Calculated properties

DFT-PBEsol predicts that Al1 N2 Sc1 in P4/mmm has a cell parameter a of 3.037 Å, a cell parameter along the c axis of 4.315 Å, a calculated density of 4.171 g/cm3 and an avg. NN distance r<sub>NN</sub> of 2.147 Å.
DFT-PBE predicts that O2 Pd1 Zn1 in Pmna has a transverse sound velocity v<sub>t</sub> of the polycrystalline aggregate of 2.255 km/s and an elastic Debye temperature θ<sub>D</sub> of 326.3 K.